HSE06 on r2SCAN geometries run on GaAs (F-43m), ordered alloy with Ge on 1 of 8 Ga sites, neutral Ga7GeAs8 cell of symmetry F-43m, in shear on (111) along [11-2], other stresses relaxed (remark: on a coarse k-mesh that may miss the band edges) finished: bandgap between the highest occupied and lowest unoccupied states at the maximum of the r2SCAN stress–strain curve (zero if the guest species contributes free carriers) = 0.00 eV
optB88-vdW//rev-vdW-DF2 run on reaction Ni(EtCp)2(g) + 2/3 Si3H8(g) → NiSi2(s) + 2 cyclo[C(CHCH3)CHCHCHCH](g) + 11/3 H2(g) (remark: this method missed its lab check, putting depositions too far uphill) finished: E_elec(products) − E_elec(reactants) = 0.13 eV, reaction free energy at 200 °C with each gas at 1 bar = -2.53 eV, reaction free energy at 300 °C with each gas at 1 bar = -3.00 eV, reaction free energy at 400 °C with each gas at 1 bar = -3.48 eV
PBEsol (partly with r2SCAN force constants) + T-matrix and Boltzmann transport run on zinc-blende GaP (F-43m), Ru on Ga's site, charge +1, no free-carrier scattering, 1e20 defects/cm³ (remark: the same calculation in r2SCAN missed its lab check on dopants that give free carriers; the defect's scattering is probably a little low; from a small supercell, whose images affect the defect strongly) finished: κ_ph at room temperature for a 20 nm phonon-boundary scattering length = 7.01 W/mK, κ_ph at room temperature for a 100 nm phonon-boundary scattering length = 17.0 W/mK, κ_ph at room temperature for a 1000 nm phonon-boundary scattering length = 40.0 W/mK
r2SCAN+rVV10 run on amorphous SiO₂ slab bearing 4.1 OH per square nanometer of surface, band of the Si-O stretch of OH bonded to Si (mixed with the Si-O stretch of O bonded to Ru and Si; the higher in wavenumber of 2 such; one mode per cell) at the reacting site after the step O-H* + O-Ru(EtCp)* → (O)2Ru* + EtCpH (earlier: Ru(EtCp)(dmpd) binds at O-H and loses dmpd as Hdmpd; dmpd = 2,4-dimethylpentadienyl), 1.5 nm² cell (remark: such values missed their lab check in r2SCAN+rVV10; one small patch, and a learned potential made the glass; the product may have lower forms) finished: harmonic wavenumber = 991 cm^-1, harmonic vibrational frequency upon H-to-D isotopic substitution = 971 cm^-1
r²SCAN run on amorphous In-Ga-Zn-O (In:Ga:Zn = 1:1:4), O atom (bonded to 1 In and 3 Zn; 3.43 Å from the defect) at an O vacancy holding one H (charge -1; as H on metal; the missing O was bonded to 1 Ga and 2 Zn; nearest metals Ga at 1.6 Å, Zn at 1.7 Å, Zn at 2.3 Å, Zn at 3.1 Å and Zn at 3.2 Å) (remark: such values missed their lab check; a learned potential made the glass; metals trap two of the electrons, and in HSE06 such forms are almost never as stable as charge +1) finished: C_Q(¹⁷O) = 3.74 MHz, η_Q = 0.75
HSE06 on r2SCAN+rVV10 geometries run on layered hexagonal AlN co-doped with 16.7 cat% Zn and 16.7 cat% Zr, held flat, clamped to the wurtzite phase's (0001) plane at +2% biaxial strain, one quasi-random Al32Zn8Zr8N48 cell (remark: not checked against measurements) finished: highest occupied eigenvalue with the wurtzite film's set to zero (anion alignment) = 0.71 eV, conduction-band minimum (CBM) position vs. that of the WZ film, with energies lined up at the anions = -0.52 eV
ωB97M-V//r2SCAN+rVV10 run on atomic N adsorbed on bare monoclinic WO3(001), coverage 0.92 per nm² (remark: not checked against measurements; at best metastable, as a reacted form is lower in r2SCAN+rVV10) finished: binding energy to the surface (negative if bound) = -1.57 eV, adsorption energy referenced to half a gas-phase N₂ molecule = 3.43 eV
r2SCAN on HSE06 geometries run on ordered Hf₀.₅Zr₀.₅O₂ (Pc, monoclinic), gallium–titanium defect pair (Ga(Hf)–Ti(Hf)), polar orthorhombic phase, Hf and Zr in alternate (001) planes, charge 0, spin 1/2, about C1 symmetry, nucleus: O with 1 Ti at 1.85 Å and 1 Zr at 2.18 Å, with the most spin (remark: a lower, rearranged state exists; in a test radical the isotropic part was over 25% off the all-electron value) finished: isotropic hyperfine parameter a for ¹⁷O = -73.6 MHz, ¹⁷O anisotropic HFCC A_aniso (A∥ = A_iso + 2A_aniso) = -76.9 MHz
r2SCAN+rVV10 on rescaled PBEsol geometries run on Co (cobalt) (P6₃/mmc, hexagonal), step running along [1̄21̄0] that results from misorientation towards (0001) on the (101̄1) surface, unreconstructed, terrace ending in a close pair of planes, one layer high, from the vicinal (20-23) surface with terraces 10.0 Å wide, lowest-energy edge termination in PBEsol, whose least coordinated atom is Co with 7 neighbours (remark: such dipoles came out smaller than the few measured ones) finished: electric dipole moment of one repeat length of step (positive for work function change ΔΦ < 0) = 0.092 D
HSE06 ΔSCF on r2SCAN+rVV10 geometries run on hydroxylated monoclinic HfO₂ (1̄11) facet with 2.3 terminal OH and 2.3 μ-OH groups per nm², Si atom (bonded to O and 3 C) of intact adsorbed SiMe3(OH), coverage 0.76 per nm² (remark: its lab check passed, but had no case like this) finished: Si 2p3/2 BE (vs. E_vac of the adsorbate-free surface, one-point calibration to experiment) = 106.24 eV
ωB97M(2) with measured sublimation enthalpies run on reaction Ir(CH2CHCHCH2)Cp(g) + CH3OH(g) → Ir(s) + 9/2 C2H2(g) + CO(g) + 3 H2(g) (remark: the same calculation in ωB97M-V missed its lab check) finished: change in enthalpy on reaction, ΔH, at 298 K = 9.90 eV
PBEsol ΔSCF on r2SCAN+rVV10 geometries run on pristine Si₀.₅Ge₀.₅(100) with buckled dimers in a p(2×2) arrangement, Ga atom (in C2H6Ga; bonded to 2 C, and to Ge of the surface) of reacted GaMe3 (split into C2H6Ga (on Ge) and CH3 (on Si)), coverage 0.82 per nm² (remark: its lab check passed, but had no case like this; one random arrangement of the alloy; its calibration, in a metal, may not carry over; other products may be lower) finished: Ga 2p3/2 BE (vs. E_vac of the adsorbate-free surface, one-point calibration to experiment) = 1121.86 eV
PBEsol ΔSCF on r2SCAN+rVV10 geometries run on (0001)-oriented α-Al₂O₃ with its surface hydroxylated to 15.3 bridging OH per nm², Cl atom (bonded to Ta; accepting 2 H bonds from O; one of 5 alike) of intact adsorbed TaCl5, coverage 0.73 per nm² (remark: not checked against measurements; a bond of the surface opens) finished: Cl 2p3/2 CLS relative to gas-phase TaCl₅ (Cl bonded to Ta, averaged over 5 atoms) = -2.71 eV
r2SCAN+rVV10 run on shorted capacitor of tetragonal (P4mm) PbTiO3 (001) between Ru(0001) electrodes, 11 cation planes thick, ending in TiO2, hcp Ru strained to fit the film, abrupt single-domain model, at the interface that the polarization points away from (remark: not checked against measurements) finished: O(film)–Ru(electrode) contacts per unit interface area = 16.0 per nm², d_min(O_film–Ru_electrode) = 2.05 Å, mean separation of film O and electrode Ru atoms in contact across the interface = 2.16 Å, Ti(film)–Ru(electrode) contacts per unit interface area = 26.6 per nm², d_min(Ti_film–Ru_electrode) = 2.77 Å, mean separation of film Ti and electrode Ru atoms in contact across the interface = 3.15 Å
RPBE//r2SCAN+rVV10 run on hydroxylated β-Ga2O3(010), with 5.8 terminal OH and 5.8 bridging OH per nm², reaction O-H* + SiCl4 → O-SiCl3* + HCl (first ligand exchange), 1.37 nm² cell (remark: r2SCAN+rVV10 missed its lab check on barriers; a higher saddle may lie on the way; other bonds change too) finished: activation energy, taken as the largest minimum-to-saddle rise = 0.26 eV, overall ΔE‡ including the desorption step (greatest rise from any state to any that follows it) = 1.14 eV
r²SCAN run on Ge (germanium) (Fd3̄m, cubic), Co interstitial at the (111) ISF, charge +1 finished: Q_Bader(Co), lowest-energy fault site = 0.20 e, nearest-neighbour distance of Co at the lowest-energy site in the fault = 2.316 Å, net atomic charge of Co from Bader analysis, far from the fault = 0.37 e, shortest interatomic distance to Co at a site far from the fault = 2.521 Å
r2SCAN-D4/SMD//B3LYP-D4 with no outer waters run on the aqueous conversion of [Ba(OH)(H2O)7]⁺ (dodecahedral, singlet) to [Ba(OH)(H2O)5]⁺ (octahedral, singlet), balanced by liquid water (remark: not checked against measurements) finished: ΔG°(25 °C) = 18.2 kJ mol⁻¹
HSE06 ΔSCF on r2SCAN geometries run on amorphous In-Ga-Zn oxide (In:Ga:Zn = 1:3:2), In atom (neighbours O at 2.09, 2.12, 2.14 and 2.22 Å; H at 1.79 Å; nearest metal Zn at 3.03 Å; 1.79 Å from the defect) at an O vacancy with one H 2.5 Å away (charge -1; as H on metal; the missing O was bonded to 2 In, 1 Ga and 1 Zn; the metals nearest to the vacant site are In at 1.8 Å, In at 1.9 Å, Ga at 2.3 Å, Zn at 2.5 Å and Zn at 3.7 Å) (remark: not checked against measurements; a learned potential made the glass; metals trap two of the electrons, and in HSE06 such forms are almost never as stable as charge +1; without the cell's charged background, about 0.2 eV higher per unit of positive charge) finished: In 3d core-level shift (CLS) from the mean In binding energy in the pristine film = -0.29 eV
r2SCAN+rVV10 run on bare (101̄0) surface of AlN, band of the C-H stretch of CH3 bonded to N (the 4th highest in wavenumber of 6 such; 2 modes per cell) at the reacting site after the step Hf(NMe2)4 → Hf(NMe2)3* + NMe2*, 0.9 nm² cell (remark: the product may have lower forms) finished: average interatomic distance in the bonds that stretch = 1.097 Å, axial component of the bond's Cartesian interatomic force constant = 28.6 eV/Å²
r2SCAN+rVV10 run on (101̄0)-oriented β-Si₃N₄ covered by NH₂ and NH species at respective areal densities of 4.5 and 4.5 per nm², etch step (*N)SiF3 + HF(g) + H2O(g) → *NH + H2O(g) + SiF4(g) (HF breaking the last Si-N back bond, with H2O as the proton's relay; once the site has reacted with 2 HF; the site also has a dative bond to *NH2), 1.32 nm² cell (remark: this method missed its lab check on barriers) finished: reaction barrier measured from the adsorbed initial state = 1.07 eV, energy of the transition state with respect to the infinitely separated reactants = -0.50 eV, energy barrier for the back reaction from the adsorbed product complex = 1.50 eV, effective activation energy E_a,eff (largest rise from any state to any subsequent state, desorption included) = 1.60 eV
HISS run on O interstitial in an amorphous In-Zn mixed oxide (In:Zn = 5:1 by moles of metal), at a site where it rests at charge 0 as a peroxide ion, with O bonded to Zn at 1.95 Å, In at 2.36 Å, and O bonded to Zn at 2.12 Å, In at 2.15 Å, Fermi level at the conduction band minimum, against ½O2 (remark: a learned potential made the glass; not checked against measurements, and a related check on crystals missed; a single hole may be bound too weakly; one site in one model; includes a lasting rearrangement of the glass) finished: charged-state formation energy (q = -1) = 0.34 eV
HSE06 on r2SCAN+rVV10 geometries run on 2H-phase MoS₂ (P63/mmc) with 12.5% substitution of Zr for Mo (dopant density 2.3×10²¹ cm⁻³), bulk layered crystal, periodic array of neutral dopants, at the undoped r2SCAN+rVV10 lattice, no spin-orbit coupling (remark: not checked against measurements; its carriers are neither clearly free nor bound) finished: E_C,K − E_CBM (undoped host) = 0.002 eV
r2SCAN+rVV10 run on (La, V)-codoped t-HfO₂ (P42/nmc) with dopants on 3.12% and 3.12% of cation sites, respectively, stress-free, one quasi-random Hf30LaVO64 cell (remark: this method missed its lab check; the tetragonal cell is distorted, and is tetragonal only on average; linear only in small fields) finished: one third of the trace of the static dielectric tensor at fixed strain = 35.1, smallest principal static relative permittivity, strain-clamped = 19.5, middle principal static relative permittivity at fixed strain = 35.4, greatest principal value of the static relative permittivity tensor at zero strain change = 50.6
PBEsol ΔSCF on r2SCAN+rVV10 geometries run on (2×2)-O/Ru(0001) (0.25 ML, hcp hollow), C atom (in C4H11NSi; bonded to 3 H and C; 1.7 Å above the adsorbate-free surface's top heavy atom) of reacted SiH3(NEt2) (split into C4H11NSi (on O and Ru) and 2 × H (on Ru)), coverage 0.99 per nm² (remark: not checked against measurements; other products may be lower) finished: core-level C 1s binding-energy shift (relative to C bonded to 3 H and C in gaseous SiH3(NEt2), after adding the adsorbate-free surface's work function) = -0.79 eV